Calculated properties

LAK on r2SCAN geometries gives a Ga atom (bonded to 4 O at 1.80 to 1.89 Å) in low-density amorphous InGaZnO4 (5.24 g/cm³) (defect-free, quenched sample 7) (remark: such values missed their lab check; a learned potential made the glass) a nuclear quadrupole coupling constant C_Q of ⁷¹Ga of 23.7 MHz.